Calculated properties

Within HSE06 ΔSCF on r2SCAN+rVV10 geometries, an N atom (in C2H6N; bonded to 2 C, and to Ga of the surface) of the adsorbed product of the step Hf(NMe2)3* → Hf(NMe2)2* + NMe2* (earlier: Hf(NMe2)4 dissociates at its bond to NMe2) on bare amorphous InGaZnO4 (coverage 0.86 per nm²) (remark: its lab check passed, but had no case like this; one small patch, and a learned potential made the glass; the product may have lower forms) is found to have a core-level N 1s binding energy (from the vacuum level of the adsorbate-free surface, calibrated to one measured line) of 403.59 eV.

A surface N atom (bonded to H and 2 Hf, and to Mo of the adsorbate; 0.1 Å above the adsorbate-free surface's top heavy atom) beside the adsorbed product of the step N-H* + MoO2Cl2 → N-MoO2Cl* + HCl on monoclinic HfO2(001) after amination, with bridge-bonded NH2 at 3.8 nm⁻² and bridge-bonded OH at 3.8 nm⁻² (coverage 0.95 per nm²) was studied in HSE06 ΔSCF on r2SCAN+rVV10 geometries (remark: its lab check passed, but had no case like this; the surface is metastable, as it has a lower form; the product may have lower forms), where its core-level N 1s binding energy (from the vacuum level of the adsorbate-free surface, calibrated to one measured line) equals 401.74 eV.